Simulation summary

Compound, Space group, Method, Effective mass of electrons [m_e]
Rb2SeBr6, Fm-3m, r2SCAN+rVV10, 0.37